Simulation summary

r²SCAN predicts that TmRhGe (space group Pnma) has a 44 component of the elastic stiffness tensor in Voigt notation of 77.1 GPa, a 55 component of the elastic stiffness tensor in Voigt notation of 62.5 GPa and a 66 component of the elastic stiffness tensor in Voigt notation of 70.3 GPa.
r2SCAN+rVV10 predicts that C₁₈H₃₀O₂ (space group P-1) has a 45 component of the elastic stiffness tensor in Voigt notation of -1.3 GPa, a 46 component of the elastic stiffness tensor in Voigt notation of -0.5 GPa and a 56 component of the elastic stiffness tensor in Voigt notation of 1.0 GPa.
r2SCAN+rVV10 gives YPSe₃S (space group P-1) a 24 component of the elastic stiffness tensor in Voigt notation of -1.4 GPa, a 25 component of the elastic stiffness tensor in Voigt notation of -0.1 GPa, a 26 component of the elastic stiffness tensor in Voigt notation of 5.2 GPa, a 34 component of the elastic stiffness tensor in Voigt notation of 3.7 GPa, a 35 component of the elastic stiffness tensor in Voigt notation of -1.1 GPa and a 36 component of the elastic stiffness tensor in Voigt notation of 0.7 GPa.
r²SCAN predicts that Y₁₀Ge₃Te₃ (space group P-62m) has a 11 component of the elastic stiffness tensor in Voigt notation of 138 GPa, a 12 component of the elastic stiffness tensor in Voigt notation of 51.6 GPa, a 13 component of the elastic stiffness tensor in Voigt notation of 34.4 GPa, a 33 component of the elastic stiffness tensor in Voigt notation of 118 GPa and a 44 component of the elastic stiffness tensor in Voigt notation of 37.2 GPa.
r2SCAN+U predicts that CaMnSi₂O₆ (space group C2/c) has a 46 component of the elastic stiffness tensor in Voigt notation of -0.2 GPa.
r²SCAN predicts that Y₂CoGa₂ (space group C2/m) has a 11 component of the elastic stiffness tensor in Voigt notation of 112 GPa, a 12 component of the elastic stiffness tensor in Voigt notation of 53.4 GPa, a 13 component of the elastic stiffness tensor in Voigt notation of 44.3 GPa, a 22 component of the elastic stiffness tensor in Voigt notation of 131 GPa, a 23 component of the elastic stiffness tensor in Voigt notation of 44.9 GPa and a 33 component of the elastic stiffness tensor in Voigt notation of 150 GPa.
r2SCAN+rVV10 gives CaAgSbTe₃ (space group P2₁/m) a 11 component of the elastic stiffness tensor in Voigt notation of 42.0 GPa, a 12 component of the elastic stiffness tensor in Voigt notation of 23.9 GPa, a 13 component of the elastic stiffness tensor in Voigt notation of 35.7 GPa, a 22 component of the elastic stiffness tensor in Voigt notation of 78.4 GPa, a 23 component of the elastic stiffness tensor in Voigt notation of 28.1 GPa and a 33 component of the elastic stiffness tensor in Voigt notation of 61.4 GPa.
r²SCAN gives Cs2RbFe(CN)6 (space group P21/c) a 11 component of the elastic stiffness tensor in Voigt notation of 19.8 GPa, a 12 component of the elastic stiffness tensor in Voigt notation of 15.2 GPa, a 13 component of the elastic stiffness tensor in Voigt notation of 10.2 GPa, a 22 component of the elastic stiffness tensor in Voigt notation of 27.4 GPa, a 23 component of the elastic stiffness tensor in Voigt notation of 9.4 GPa and a 33 component of the elastic stiffness tensor in Voigt notation of 21.2 GPa.
r2SCAN+U predicts that MnCrTi3(PO4)6 (space group P1) has a 45 component of the elastic stiffness tensor in Voigt notation of -2.6 GPa, a 46 component of the elastic stiffness tensor in Voigt notation of 5.9 GPa and a 56 component of the elastic stiffness tensor in Voigt notation of 12.9 GPa.
r²SCAN predicts that ScHf₂Ni₄Ge₄ (space group Immm) has a 11 component of the elastic stiffness tensor in Voigt notation of 289 GPa, a 12 component of the elastic stiffness tensor in Voigt notation of 108 GPa, a 13 component of the elastic stiffness tensor in Voigt notation of 96.6 GPa, a 22 component of the elastic stiffness tensor in Voigt notation of 258 GPa, a 23 component of the elastic stiffness tensor in Voigt notation of 89.5 GPa and a 33 component of the elastic stiffness tensor in Voigt notation of 313 GPa.
r²SCAN predicts that Ba₅Pd₂ (space group C2/c) (remark: elastically unstable) has a 44 component of the elastic stiffness tensor in Voigt notation of 9.9 GPa, a 55 component of the elastic stiffness tensor in Voigt notation of 9.6 GPa, a 66 component of the elastic stiffness tensor in Voigt notation of -4.2 GPa, a 15 component of the elastic stiffness tensor in Voigt notation of -0.5 GPa, a 25 component of the elastic stiffness tensor in Voigt notation of -2.1 GPa and a 35 component of the elastic stiffness tensor in Voigt notation of -3.0 GPa.
r²SCAN gives Ta₃P₆TeO₂₄ (space group R3) a 15 component of the elastic stiffness tensor in Voigt notation of 6.1 GPa.
r²SCAN gives Sr₂Pd₆Sb (space group C2/m) a 11 component of the elastic stiffness tensor in Voigt notation of 128 GPa, a 12 component of the elastic stiffness tensor in Voigt notation of 65.7 GPa, a 13 component of the elastic stiffness tensor in Voigt notation of 84.7 GPa, a 22 component of the elastic stiffness tensor in Voigt notation of 145 GPa, a 23 component of the elastic stiffness tensor in Voigt notation of 86.3 GPa and a 33 component of the elastic stiffness tensor in Voigt notation of 133 GPa.
r²SCAN predicts that NiIn2 (space group Fm-3m) has a 11 component of the elastic stiffness tensor in Voigt notation of 153 GPa, a 12 component of the elastic stiffness tensor in Voigt notation of 62.0 GPa and a 44 component of the elastic stiffness tensor in Voigt notation of 37.6 GPa.
r2SCAN+rVV10 gives C₈H₄N₈Tl₂ (space group C2/c) a 46 component of the elastic stiffness tensor in Voigt notation of -3.1 GPa.
r²SCAN predicts that KTmS₂ (space group R-3m) has a 11 component of the elastic stiffness tensor in Voigt notation of 105 GPa, a 12 component of the elastic stiffness tensor in Voigt notation of 26.8 GPa, a 13 component of the elastic stiffness tensor in Voigt notation of 26.2 GPa, a 33 component of the elastic stiffness tensor in Voigt notation of 83.5 GPa, a 44 component of the elastic stiffness tensor in Voigt notation of 30.7 GPa and a 14 component of the elastic stiffness tensor in Voigt notation of 10.2 GPa.
r²SCAN predicts that Y₃MgAg (space group Cmcm) has a 11 component of the elastic stiffness tensor in Voigt notation of 82.3 GPa, a 12 component of the elastic stiffness tensor in Voigt notation of 39.2 GPa, a 13 component of the elastic stiffness tensor in Voigt notation of 27.4 GPa, a 22 component of the elastic stiffness tensor in Voigt notation of 70.9 GPa, a 23 component of the elastic stiffness tensor in Voigt notation of 40.5 GPa and a 33 component of the elastic stiffness tensor in Voigt notation of 82.0 GPa.
r²SCAN gives Sr₂PtO₃ (space group Immm) a 44 component of the elastic stiffness tensor in Voigt notation of 65.7 GPa, a 55 component of the elastic stiffness tensor in Voigt notation of 44.5 GPa and a 66 component of the elastic stiffness tensor in Voigt notation of 37.6 GPa.
r²SCAN predicts that Sc₂MgPd₄In (space group P4/mmm) has a 11 component of the elastic stiffness tensor in Voigt notation of 189 GPa, a 12 component of the elastic stiffness tensor in Voigt notation of 70.2 GPa, a 13 component of the elastic stiffness tensor in Voigt notation of 106 GPa, a 33 component of the elastic stiffness tensor in Voigt notation of 155 GPa, a 44 component of the elastic stiffness tensor in Voigt notation of 55.0 GPa and a 66 component of the elastic stiffness tensor in Voigt notation of 20.0 GPa.
r²SCAN predicts that Hf3Zr2P2 (space group C2/m) has a 44 component of the elastic stiffness tensor in Voigt notation of 101 GPa, a 55 component of the elastic stiffness tensor in Voigt notation of 64.2 GPa, a 66 component of the elastic stiffness tensor in Voigt notation of 74.5 GPa, a 15 component of the elastic stiffness tensor in Voigt notation of -7.0 GPa, a 25 component of the elastic stiffness tensor in Voigt notation of 3.8 GPa and a 35 component of the elastic stiffness tensor in Voigt notation of 4.8 GPa.
r²SCAN gives Ti₂NiB₂ (space group Cmmm) a 44 component of the elastic stiffness tensor in Voigt notation of 146 GPa, a 55 component of the elastic stiffness tensor in Voigt notation of 217 GPa and a 66 component of the elastic stiffness tensor in Voigt notation of 119 GPa.
r²SCAN predicts that LaMg₂NbN₄ (space group Pmn2₁) has a 11 component of the elastic stiffness tensor in Voigt notation of 196 GPa, a 12 component of the elastic stiffness tensor in Voigt notation of 109 GPa, a 13 component of the elastic stiffness tensor in Voigt notation of 107 GPa, a 22 component of the elastic stiffness tensor in Voigt notation of 131 GPa, a 23 component of the elastic stiffness tensor in Voigt notation of 74.5 GPa and a 33 component of the elastic stiffness tensor in Voigt notation of 165 GPa.
r2SCAN+rVV10 predicts that TaSbF10 (space group P-1) has a 44 component of the elastic stiffness tensor in Voigt notation of 9.8 GPa, a 55 component of the elastic stiffness tensor in Voigt notation of 12.5 GPa, a 66 component of the elastic stiffness tensor in Voigt notation of 10.7 GPa, a 14 component of the elastic stiffness tensor in Voigt notation of 2.0 GPa, a 15 component of the elastic stiffness tensor in Voigt notation of 0.1 GPa and a 16 component of the elastic stiffness tensor in Voigt notation of -0.7 GPa.
r²SCAN gives Y₃Pd₂Al₄ (space group C2/m) a 11 component of the elastic stiffness tensor in Voigt notation of 151 GPa, a 12 component of the elastic stiffness tensor in Voigt notation of 70.3 GPa, a 13 component of the elastic stiffness tensor in Voigt notation of 41.0 GPa, a 22 component of the elastic stiffness tensor in Voigt notation of 158 GPa, a 23 component of the elastic stiffness tensor in Voigt notation of 68.2 GPa and a 33 component of the elastic stiffness tensor in Voigt notation of 134 GPa.
r2SCAN+rVV10 predicts that CoGeOS (space group P2₁/m) (remark: elastically unstable) has a 44 component of the elastic stiffness tensor in Voigt notation of -9.1 GPa, a 55 component of the elastic stiffness tensor in Voigt notation of 11.6 GPa, a 66 component of the elastic stiffness tensor in Voigt notation of 67.1 GPa, a 15 component of the elastic stiffness tensor in Voigt notation of -0.5 GPa, a 25 component of the elastic stiffness tensor in Voigt notation of -0.4 GPa and a 35 component of the elastic stiffness tensor in Voigt notation of 0.0 GPa.
r2SCAN+rVV10 gives Ti₂NbTe₆ (space group C2/m) a 46 component of the elastic stiffness tensor in Voigt notation of 10.7 GPa.
r²SCAN gives BaNd₂ZnS₅ (space group I4/mcm) a 11 component of the elastic stiffness tensor in Voigt notation of 108 GPa, a 12 component of the elastic stiffness tensor in Voigt notation of 48.8 GPa, a 13 component of the elastic stiffness tensor in Voigt notation of 41.6 GPa, a 33 component of the elastic stiffness tensor in Voigt notation of 125 GPa, a 44 component of the elastic stiffness tensor in Voigt notation of 37.7 GPa and a 66 component of the elastic stiffness tensor in Voigt notation of 41.8 GPa.
r2SCAN+U predicts that spinel Mn₂FeO₄ (space group I4₁/amd) has a 11 component of the elastic stiffness tensor in Voigt notation of 297 GPa, a 12 component of the elastic stiffness tensor in Voigt notation of 79.4 GPa, a 13 component of the elastic stiffness tensor in Voigt notation of 108 GPa, a 33 component of the elastic stiffness tensor in Voigt notation of 179 GPa, a 44 component of the elastic stiffness tensor in Voigt notation of 62.0 GPa and a 66 component of the elastic stiffness tensor in Voigt notation of 23.6 GPa.
r2SCAN+U predicts that Rb2CoO3 (space group Cmce) has a 11 component of the elastic stiffness tensor in Voigt notation of 97.4 GPa, a 12 component of the elastic stiffness tensor in Voigt notation of 14.1 GPa, a 13 component of the elastic stiffness tensor in Voigt notation of 20.7 GPa, a 22 component of the elastic stiffness tensor in Voigt notation of 57.5 GPa, a 23 component of the elastic stiffness tensor in Voigt notation of 21.7 GPa and a 33 component of the elastic stiffness tensor in Voigt notation of 68.5 GPa.
r²SCAN predicts that YRhGa₅ (space group P4/mmm) has a 11 component of the elastic stiffness tensor in Voigt notation of 182 GPa, a 12 component of the elastic stiffness tensor in Voigt notation of 34.7 GPa, a 13 component of the elastic stiffness tensor in Voigt notation of 63.8 GPa, a 33 component of the elastic stiffness tensor in Voigt notation of 177 GPa, a 44 component of the elastic stiffness tensor in Voigt notation of 51.9 GPa and a 66 component of the elastic stiffness tensor in Voigt notation of 38.2 GPa.
r²SCAN predicts that ZnSe (zinc selenide) (space group R3m) has a 11 component of the elastic stiffness tensor in Voigt notation of 109 GPa, a 12 component of the elastic stiffness tensor in Voigt notation of 48.1 GPa, a 13 component of the elastic stiffness tensor in Voigt notation of 37.1 GPa, a 33 component of the elastic stiffness tensor in Voigt notation of 124 GPa, a 44 component of the elastic stiffness tensor in Voigt notation of 25.4 GPa and a 14 component of the elastic stiffness tensor in Voigt notation of -5.2 GPa.
r²SCAN gives RhPdGe (space group Pnma) a 11 component of the elastic stiffness tensor in Voigt notation of 169 GPa, a 12 component of the elastic stiffness tensor in Voigt notation of 156 GPa, a 13 component of the elastic stiffness tensor in Voigt notation of 163 GPa, a 22 component of the elastic stiffness tensor in Voigt notation of 263 GPa, a 23 component of the elastic stiffness tensor in Voigt notation of 166 GPa and a 33 component of the elastic stiffness tensor in Voigt notation of 303 GPa.